Calculated properties

Compound & Case & Functional & Remark & Result \\
\hline
bixbyite In$_{2}$O$_{3}$ & beryllium on the indium site (Be$_{In}$), charge +1, spin 1, on the In site with 6 O at a mean 2.19 Å, about C1 symmetry, nucleus: In with 6 O at 2.11 to 2.25 Å, 2.25 Å from the atom with the most spin & PBEsol on HSE06 geometries & a lower, rearranged state exists & NQCC of ¹¹⁵In 132 MHz; Voronoi spin population of the atom -0.004 electrons \\
the reaction CoCl2* + Si* → CoCl* + SiCl* on Co/Si-terminated CoSi(100) precovered with 13.7 Si per nm² & 1.17 nm² cell & rev-vdW-DF2 & this method missed its lab check on clean surfaces' barriers; it may split as it lands; the surface itself rearranges; the barrier may be too high, as the path starts above the reactants' lowest state; a lower path, on which other bonds change too, may exist; the path may rise further; the barrier may be too low, as DFT didn't follow the whole path; only an estimate, as no saddle converged & ΔE‡ from the separately adsorbed reactants 1.23 eV \\
Al migration along the hcp Ru (10$\bar{1}$3)[1$\bar{2}$10] symmetric tilt GB & - & DFT-PBEsol & the same calculation in r2SCAN missed its lab check & relative stability of substitutional Al (energy above the lowest-energy Al state there) 0.00 eV; energy of the Al–vacancy complex on Ru sites above the most stable Al configuration there 2.02 eV \\
TiO$_{2}$ (anatase, 16 f.u.) with La on 1 of the Ti sites and 1 Li in interstitial positions & lowest arrangement found, stress-free, space group P1, the ideal anatase cell's axes a ≤ b & r2SCAN+rVV10 & this method missed its lab check; the cell is polar, so this may be a frozen ferroelectric's response & a-axis soft-mode frequency 241 cm-1; frequency of the soft mode polarized along b 234 cm-1; soft-mode frequency ω$_{s}$ in the c direction 307 cm-1; proportion of the ionic dielectric response along a arising from the soft phonon 0.35; soft-mode dielectric strength normalised to the sum over all polar phonons (E ∥ b) 0.42; relative contribution of the soft mode to the lattice dielectric constant along c 0.19 \\
HF-induced cleavage of the Si-C bond of Si(OH)$_{3}$-CH$_{2}$F in water (cluster model of an as-deposited or plasma-treated low-k film) & 3 further explicit waters, etchant at 1 mol/L, associative path & LC-ωPBE-D3(BJ)/SMD//B3LYP-D4 & this method missed its lab check & effective activation Gibbs energy at 25 °C (maximum rise above the lowest preceding minimum, reactants included) 156.9 kJ mol⁻¹; per-bond log10 TST rate (rate in s⁻¹) for 1 M etchant at T = 25 °C -14.7 \\
HfO$_{2}$($\bar{1}$11) (monoclinic, hydroxylated, 2.3 terminal OH nm⁻² + 2.3 bridging OH nm⁻²) & surface Hf atom (bonded to 6 O, and to O of the adsorbate; 1.6 Å below the adsorbate-free surface's top heavy atom) beside the adsorbed product of the step O-GaEt2* + H2O → O-GaEt(OH)* + C2H6 (earlier: GaEt3 binds at O-H and loses Et as C2H6), coverage 0.76 per nm² & HSE06 ΔSCF on r2SCAN+rVV10 geometries & its lab check passed, but had no case like this; the product may have lower forms; less sure for a transition metal in a compound & ΔE$_{B}$(Hf 4f7/2) relative to the substrate line 0.16 eV \\
self-trapped holes (a peroxide at charge +2) in amorphous InGaZnO4 of low density (5.53 g/cm³) & on atoms within a few Å of an O site at the top of the valence band, originally bonded to Ga at 1.95 Å, Zn at 1.97 Å, Zn at 2.04 Å, Zn at 2.08 Å, Fermi level at the conduction band minimum, against the perfect film & HISS & a learned potential made the glass; not checked against measurements, and a related check on crystals missed; a single hole may be bound too weakly; one site in one model; includes a lasting rearrangement of the glass; a lower form of another sort isn't counted & defect formation energy E^f[X^q] for q = +1 2.73 eV \\
clean NiAl(110) surface & ordered monolayer of the phosphonic acid C4H11O3P (R-PO(OH)2 → RPO3* + H2, R = butyl), 3.46 molecules per nm², 2 per cell & BEEF-vdW on rev-vdW-DF2 geometries & not checked against measurements & work function Φ of the uncoated substrate 4.91 eV \\